Computed values

* rock-salt VN(100) surface: r²SCAN work function 3.57 eV; vs experiment: VN (Fm-3m): work function 3.56 eV
* MnInGaAlO<sub>6</sub> in P3m1: HSE calculated band gap 2.18 eV
* HfNiGe in Pnma, start: HSE06: G0W0@HSE06 with spin-orbit coupling margin of the class by G0W0 0.91 eV, inversion energy by G0W0 (negative if inverted) -0.91 eV, lasting inversion energy by G0W0 -0.91 eV
* GeSe in P213, (100) surface: r²SCAN surface energy 0.06 J/m²
* Ir4Ge3 in I-43d, (110) surface: r²SCAN (remark: perhaps lowered by a distortion) surface energy 0.28 J/m²
* Ba3SrHf2Re2O12 in Pn-3m: r²SCAN, by a search for non-collinear orders net moment with spins free to turn 0.00 μB per formula unit
* BeMnAlBO<sub>6</sub> in P2<sub>1</sub>/c: r²SCANh calculated band gap 2.87 eV
* Pd5C3Bi in P312: r²SCAN volume 14.3 Å³ per atom
* SnSi<sub>2</sub>O<sub>5</sub> in P2<sub>1</sub>/c: r²SCAN+rVV10 volume 15.2 Å³ per atom
* NiAs<sub>2</sub>S<sub>4</sub> in C2/m: r²SCAN+rVV10 largest atomic moment 1.36 μB, magnetisation 0.00 T, lead of parallel spins over the best other order -34 meV per magnetic atom
* NiIn<sub>3</sub>O<sub>6</sub> in Ibca: r²SCAN+U calculated band gap 0.71 eV
* Cu<sub>2</sub>O<sub>3</sub> in Cmmm: r²SCAN density 5.89 g/cm³, cohesive energy 3.81 eV/atom, states at Fermi level 0.215 per eV per atom
* CoTiW2S6 in Cmcm: r²SCAN+rVV10 largest atomic moment 2.05 μB, magnetisation 0.00 T, size of the spin polarisation at Fermi level 0.00 %, lead of parallel spins over the best other order -36.1 meV per magnetic atom
* Li<sub>2</sub>SiO<sub>3</sub> in Cmc2<sub>1</sub>: r²SCAN bulk modulus 82 GPa
* LaIBr<sub>2</sub> in P2<sub>1</sub>/m: r²SCAN+rVV10 formation energy -2.12 eV per atom
* AlPO<sub>4</sub> in I-4: HSE calculated least direct gap 7.79 eV